Calculated properties

crystal	space group	theory	remark	B0 [GPa]
Mg4P2O	I4/mmm	MACE-MPA-0 (machine-learned potential)	-	88
NbRuP	F-43m, cubic	DFT-PBEsol	-	217
CaCdBi	I4/mmm, tetragonal	DFT-HSE06	-	41
Mg6Zn2N	P4/mmm, tetragonal	SevenNet-0 (machine-learned potential)	-	48
La3GaO	Pm-3m, cubic	PET-OMAD-S (machine-learned potential)	-	65
HfTi2Hg3	P4/mmm, tetragonal	PET-OMat-S (machine-learned potential)	-	107
Mg2ZnSTe2	Imm2, orthorhombic	DFT-PBEsol	-	46
Ta3Nb2CN4	P3m1	DFT-PBEsol	-	340
Ga5PAs4	Imm2, orthorhombic	PET-MAD-S 1.6 (machine-learned potential)	-	65
SrAu2Sn2	I4/mmm, tetragonal	MACE-MPA-0 (machine-learned potential)	-	55
TaMoCuPt	Pmmm, orthorhombic	MACE-MPA-0 (machine-learned potential)	-	249
SrMgZn	P4/nmm	PET-OMAD-S (machine-learned potential)	-	28
Hf2Ti2CN3	P-3m1, trigonal	DFT-HSE06	-	272
Rh2PtCu3	Amm2, orthorhombic	DFT-HSE06	-	193
W2Nb3C5	P-6m2, hexagonal	MACE-MPA-0 (machine-learned potential)	-	362
ScCu5	F-43m, cubic	SevenNet-0 (machine-learned potential)	-	113
Na2AgRhCl6	R3	PET-OMat-S+D3(BJ) (machine-learned potential)	doubtful: it relaxed to a cell whose proportions differ from the given one's by over 8%	23
Ba2Sr2In3GaAl4	I4mm	DFT-PBEsol	-	33
ZrIr7	Fm-3m	MACE-MPA-0 (machine-learned potential)	-	334
Sn2Pb3S2Te3	Cm, monoclinic	DFT-PBEsol	-	50
MgNi2Ga	P4/mmm, tetragonal	DFT-HSE06	-	130
Rb3KH4	Pm-3m, cubic	DFT-HSE06	-	12
Ga2Al2N3P	P3m1, trigonal	SevenNet-l3i5 (machine-learned potential)	-	125
As4TeSe3Cl4	P1, triclinic	PET-OMat-S+D3(BJ) (machine-learned potential)	-	24